Within DFT (r2SCAN), Rh on Hf's site in HfZrO4 in Pc (net spin 1 μB at charge 0 and 0 μB at charge -1) (remark: such energies were too low in their lab check) is found to have an E$_{em}$^vert (e⁻ capture, initial q = 0) of 2.22 eV and a vertical defect-to-conduction-band transition energy, initial charge -1 of 3.86 eV. A C atom (in C4H10AlO; bonded to H, O and 2 C) of reacted AlMe2(OiPr) (split into C4H10AlO (on Ga and N) and CH3 (on Ga)) on pristine GaN (10-10) facet (coverage 1.01 per nm²) was studied in r²SCAN+rVV10 (remark: other products may be lower), where its d_C-H equals 1.09 Å, its d_C-O equals 1.46 Å, its min. C-C bond distance equals 1.51 Å, its d$_{max}$(C–C) equals 1.52 Å and its height above the topmost non-hydrogen atom of the adsorbate-free surface equals 2.9 Å. interstitial H near the interface of HfO2 on GaAs(110) (1.9 Å into the GaAs from interface 2, the lower (110) face of GaAs against HfO2, bonded to 1 As + 1 Ga at charge +1, bonded to 1 Ga at charge -1) was studied in DFT (r2SCAN) (remark: one site in one model; a metastable level in HSE06; its depth differs with its charge; the same calculation in HSE06 missed its lab check), where its trap energy E$_{T}$ − E$_{V}$ for the +1/0 transition, with respect to the GaAs valence band equals 0.73 eV. Within HISS, an O vacancy with 2 N in place of 2 O beside it near the interface of amorphous SiO2 on amorphous InGaZnO4 (6.4 Å into the amorphous InGaZnO4 from interface 1) (remark: one site in one model; a metastable level in HSE06; a nearby site is lower; a lower state of another sort isn't counted; includes a wider rearrangement of the stack; an unsure charge correction; the same calculation in HSE06 missed its lab check) is found to have a +4/+3 CTL referenced to the VBM of amorphous InGaZnO$_{4}$ of 1.43 eV. Within harmonic transition-state theory on optB88-vdW//rev-vdW-DF2, the reaction Si2H6* → SiH3SiH2* + H* on Si-terminated tetragonal MoSi2(112) precovered with 4.0 PF3 per nm² (1.24 nm² cell) (remark: the same calculation in rev-vdW-DF2 missed its lab check on clean surfaces' barriers; the layer has a lower arrangement that the search missed; the surface itself rearranges; counts from the reactant's rearranged layer; the top may be too high, as its layer is in a higher form than the reactant's; the search may have missed a lower arrangement of the layer) is found to have a log10(reaction probability per collision from the gas) at 300 °C, site blocking by the layer ignored of -3.1. Al-site Mg paired with an interstitial H atom in w-AlN (charge +1, spin 1/2, about Cs symmetry, nucleus: Al with 4 N at 1.89 Å, 2.9 Å from the atom with the most spin) was studied in r²SCAN on HSE06 geometries, where its quadrupole coupling constant C$_{Q}$(²⁷Al) equals 1.19 MHz and its integrated spin magnetization in the atom's Voronoi volume equals -0.004 electrons. Hf diffusion along the Σ11 (113)[1-10] symmetric tilt grain boundary in fcc Cu was studied in DFT (r2SCAN) (remark: this method missed its lab check), where its activation enthalpy of diffusion in the [1-10] direction, including any defect formation enthalpy equals 1.44 eV, its activation enthalpy of diffusion in the [33-2] direction, including any defect formation enthalpy equals 1.67 eV, its activation energy in the easiest direction minus the bulk value equals -0.21 eV and its activation energy in the easiest direction minus the bulk value, plus the segregation energy equals -0.60 eV. Within ωB97M-V/SMD//B3LYP-D4 with no outer waters, [Hf(C$_{3}$H$_{2}$O$_{4}$)$_{2}$(OH)$_{2}$]²⁻ in aqueous solution (octahedral, singlet, ligand bound by 4 carboxyl O; ligand, in any protonation state: malonate) is found to have a smallest Wiberg index between hafnium and a coordinated carboxyl oxygen of 0.45, a WBI_max for Hf–O(carboxyl) of 0.52 and a hafnium–hydroxo Wiberg bond order (WBO) of 0.83. Within PBEsol ΔSCF on r²SCAN+rVV10 geometries, an F atom (in ClFH; bonded to Cl) of reacted ClF3 (split into ClF (on H) and 2 × F (on Ge)) on Ge(100)-(2×1), with one H on each dimer atom (coverage 0.78 per nm²) (remark: other products may be lower; less sure, as electrons probably drifted into a level that the hole pulls down) is found to have a BE(F 1s) relative to E$_{vac}$ of the surface prior to adsorption (single-line experimental calibration) of 686.91 eV. Interstitial Pt in 3C-SiC in F-43m (charge +2, no free-carrier scattering, 1e20 defects/cm³, 300 K, relaxation-time approximation) was studied in HSE06 (partly with r²SCAN force constants) + T-matrix and Boltzmann transport (remark: the same calculation in r2SCAN missed its lab check on dopants that give free carriers; the defect's scattering is probably a little low; may not be converged in the phonon mesh; from a small supercell, whose images affect the defect strongly), where its phonon frequency f_50 at 50% of the accumulated κ$_{ph}$ equals 5.5 THz and its phonon mean free path at 50% cumulative thermal conductivity equals 86 nm. Within r²SCAN+rVV10//rev-vdW-DF2, WOCl$_{4}$* → WCl$_{4}$* + O* on I-precovered, Si-terminated tetragonal WSi$_{2}$(112) (5.6 I/nm²) (1.24 nm² cell) (remark: the same calculation in rev-vdW-DF2 missed its lab check on clean surfaces' barriers; the layer has a lower arrangement that the search missed; the barrier may be too high, as the path starts above the reactants' lowest state; the surface itself rearranges; the layer rearranges into a higher form than its reference, and a lower one may exist; may include a further rebuilding of the surface; the clean surface was searched harder than the layer; it binds differently on the clean surface) is found to have a transition-state destabilisation relative to the clean surface, both energies referenced to the gas (positive = less stable) of 1.99 eV. The band of the symmetric N-H stretch of hydrogen-bonded NH2 bonded to Si (one mode per cell) at the reacting site after the step N-H* + Hf(NMe2)4 → N-Hf(NMe2)3* + HNMe2 on amorphous Si$_{3}$N$_{4}$ surface carrying 4.3 × 10¹⁴ NH$_{2}$/cm² and 4.3 × 10¹⁴ NH/cm² (1.2 nm² cell) was studied in DFT-PBEsol (remark: not checked against measurements; one small patch, and a learned potential made the glass; the product may have lower forms), where its IR intensity per cell with the field normal to the surface equals 0.9 km/mol. Within RPBE on r²SCAN geometries, Sb migration by the vacancy mechanism in NbN in P-6m2 (on N's site, paired with a vacancy of N) (remark: not checked against measurements; a structure wasn't relaxed in its final electronic state) is found to have a vacancy–solute binding energy, positive for attraction of 0.46 eV. Within hybrid DFT (HSE06), O-site F paired with O-site F in hexagonal GeO$_{2}$ (charge -1, spin 1/2, about C1 symmetry) (remark: this charge is never the stable one) is found to have a N↑ − N↓ summed over all F atoms of 0.05 electrons, a N↑ − N↓ summed over all Ge atoms of 0.62 electrons and a N↑ − N↓ summed over all O atoms of 0.33 electrons. Within RPBE on r²SCAN geometries, Rh migration by the interstitial mechanism in TaB2 in P6/mmm (remark: not checked against measurements) is found to have a migration energy in the (001) plane of 4.12 eV, an upper bound on the 3D migration barrier of 4.21 eV, a highest saddle-point energy along the Rh diffusion path relative to bulk Rh of 9.45 eV, a ΔE (true interstitial − most stable form, on a host atom's site) of 3.94 eV and a migration barrier for purely interstitial diffusion, without occupying a host lattice site of 0.19 eV. Within PBEsol ΔSCF on r²SCAN+rVV10 geometries, a Si atom (bonded to 3 Cl and Si, and to O of the surface) of intact adsorbed Si2Cl6 on pristine monoclinic HfO$_{2}$(-111) (coverage 0.76 per nm²) (remark: its lab check passed, but had no case like this; at best metastable, as a reacted form is lower) is found to have a BE(Si 2p3/2) relative to E$_{vac}$ of the surface prior to adsorption (single-line experimental calibration) of 107.35 eV.